Computed values

When cubic BP ((001)-plane biaxial strain: -3%) is calculated with PBEsol on HSE06 bands with spin–orbit coupling, the direction-averaged μe at 300 K is 1606 cm² V⁻¹ s⁻¹, the average in-plane electron mobility at 300 K (strain plane) is 1285 cm² V⁻¹ s⁻¹, the μn (300 K, normal to strain plane) is 2248 cm² V⁻¹ s⁻¹, the hole mobility μh at 300 K (averaged over directions) is 1874 cm² V⁻¹ s⁻¹, the mean mobility of holes parallel to the strained plane at 300 K is 1543 cm² V⁻¹ s⁻¹ and the hole mobility perpendicular to the strained plane at 300 K is 2537 cm² V⁻¹ s⁻¹. Measurements on unstrained BP (adamantine, F-43m) find a hole mobility of 500 cm²/(V s) (300 K, Hall mobility). Measurements on unstrained BP (zincblende, F-43m) find an electron mobility of 40 cm²/(V s) (300 K, approximate).